Calculated properties

## Cs₂PbSnI₆ (P4/m), -3% isotropic strain within the (001) plane
PBEsol results
m_e*: 0.12 m₀

## α-NaS (P-62m), +2% biaxial strain in the (0001) plane, other dimensions held
PBE results
m_e*: 0.39 m₀

## YSc₂In₂N₅ (R3m)
WC results
m_e*: 0.53 m₀

## Al₃P₂As (Imm2), keeping the Ga₃P₂As lattice
PBE+D3(BJ) results
remark: doubtful
m_e*: 0.32 m₀

## CaMg₂Bi₂ (P-3m1), +1% isotropic strain within the (0001) plane
PBE results
m_e*: 0.04 m₀

## LiInO₂ (R-3m)
r2SCAN results
m_e*: 0.34 m₀

## LiPF₆ (R-3), +3% biaxial strain parallel to (0001), zero out-of-plane strain
PBE results
m_e*: 0.83 m₀

## WS₂, two-dimensional structure, under an in-plane biaxial strain of -0.5%
PBEsol results
remark: doubtful
m_e*: 0.67 m₀

## NaAuRe₂O₈ (I-4)
PBEsol results
m_e*: 0.71 m₀

## marcasite-type OsSb₂, uniaxial [100] strain of -2%
GLLB-SC results
m_e*: 0.70 m₀

## ordered Ga₀.₇₅Al₀.₂₅As (Pmm2)
PBEsol results
m_e*: 0.05 m₀

## GaBP₂ (R3m)
LDA results
remark: doubtful: the gap is so narrow that the bands may be inverted
m_e*: 0.31 m₀

## ordered Sn₀.₅Ge₀.₅Sb₂Te₄, two-dimensional structure, uniaxial strain of -1% parallel to the shortest primitive vector
PBE results
m_e*: 0.11 m₀

## K₂RbBiCl₆ (Fm-3m)
LDA results
m_e*: 0.61 m₀

## Mg3Cd2O5 (Immm), +3% biaxial strain in the (001) plane
PBEsol results
m_e*: 0.23 m₀

## BaHfN2 (R3m)
PBEsol results
m_e*: 0.37 m₀

## Ga2SeS (P63mc), -1.5% biaxial strain in the (0001) plane
r2SCAN+D3(BJ) results
m_e*: 0.50 m₀

## InAlO₃ (I4/mcm)
PBEsol results
m_e*: 0.20 m₀

## ordered LiTa₀.₅Nb₀.₅O₃ (C2), uniaxial [001] strain of -0.5%
PBE results
m_e*: 1.72 m₀

## CsCl-type CsBr (Pm-3m)
optB88-vdW results
m_e*: 0.30 m₀

## ordered SnGePI₀.₅Br₀.₅, two-dimensional structure
PBE results
m_e*: 0.21 m₀

## Al4P3As (Cm), -3.6% uniaxial strain along [010], other dimensions held
PBE results
remark: doubtful
m_e*: 0.32 m₀

## MgPbO₂ (Amm2)
SCAN results
m_e*: 0.42 m₀

## Sn2Ge2SeTe3 (Cm), -1% uniaxial strain along [001]
revPBE results
remark: doubtful
m_e*: 0.26 m₀

## vacancy-ordered double perovskite Cs₂TeCl₆, uniaxial [110] strain of -1.5%
PBEsol results
remark: doubtful
m_e*: 0.61 m₀

## ordered PbS₀.₄Se₀.₆ (C2/m)
r2SCAN results
remark: doubtful
m_e*: 0.16 m₀

## cubic RbCdF₃
TPSS results
m_e*: 0.44 m₀

## Y2Si3O9 (P63/mcm)
LDA results
m_e*: 0.54 m₀

## AlGa4As5 (I-4)
revTPSS results
m_e*: 0.06 m₀

## GeSi₅ (Imm2), +2.4% [100]/[001] shear strain
PBEsol results
remark: doubtful
m_e*: 0.27 m₀

## InAl3P4 (R3m), -0.75% biaxial strain in the (10-10) plane
WC results
m_e*: 0.33 m₀

## In₂GaP₃ (P3m1), uniaxial [0001] strain of -0.75%
LDA results
m_e*: 0.08 m₀